DFT results

compound  system  functional  remark  result
H_O in a-InGaSnZnO (In:Ga:Sn:Zn = 2:1:1:2)  site-averaged, Fermi level at the conduction band minimum (n-type limit), ½O2 and ½H2 references  HISS  a learned potential made the glass; not checked against measurements; some of its traps are shallow in r2SCAN, and may ionise in a larger cell; at some sites another trap is over 1 eV lower  E_form, charge state -1 4.61 eV
COH adsorbed on Al/Ru-terminated RuAl(110)  -  r²SCAN+rVV10//rev-vdW-DF2  the same calculation in rev-vdW-DF2 missed its lab check; the slab's lower magnetic state isn't used  energy of formation from CH4(g), H2O(g) and H2(g) 0.96 eV
Zn_Al defect near the interface between amorphous Al2O3 and the amorphous In3GaZn2O8 beneath it  0.7 Å into the amorphous Al2O3 from interface 2, at a site bonded to 5 O, Fermi level at the VBM of amorphous In3GaZn2O8, against hcp Zn and fcc Al  HISS  one site in one model; a hybrid's energy for a metal is a doubtful reference; not checked against measurements  E_form(q = 0) 6.37 eV; E_form(q = -1) 6.77 eV
adsorbed H atom on PF3-precovered Ir(111), PF3 precoverage 2.9 × 10¹⁴ cm⁻²  1.03 nm² of surface per periodic cell  optB88-vdW//rev-vdW-DF2  the same calculation in rev-vdW-DF2 missed its lab check on clean surfaces  formation energy E_f with respect to gaseous H2 -0.45 eV; coverage-induced change in adsorption energy from the clean surface (positive if weaker) 0.02 eV
adsorbed Hf(NH2)Br4 on Hf/N-terminated HfN(100)  -  RPBE//rev-vdW-DF2  the same calculation in rev-vdW-DF2 missed its lab check  energy of formation from Hf(s), HBr(g), NH3(g) and H2(g) -9.12 eV
adsorbed CHCHC(C)CHCH on the silicon-terminated (210) surface of HfSi (indexed with b < c < a)  -  r²SCAN+rVV10//rev-vdW-DF2  the same calculation in rev-vdW-DF2 missed its lab check  ΔE_f [CH4(g)/H2(g) reference] 7.88 eV
Si on Al's site near the interface of amorphous Al2O3 on amorphous SiO2  1.7 Å into the amorphous Al2O3 from interface 2, at a site bonded to 4 O, Fermi level at the VBM of amorphous Al2O3, against Si and fcc Al  HISS  one site in one model; a hybrid's energy for a metal is a doubtful reference; not checked against measurements  E_form(q = 0) 3.36 eV
SiIN(CH3)2/Mo5Si3(110) (Si-terminated)  -  r²SCAN+rVV10//rev-vdW-DF2  the same calculation in rev-vdW-DF2 missed its lab check  formation energy, gas references CH4, NH3, SiH4, HI and H2 -0.42 eV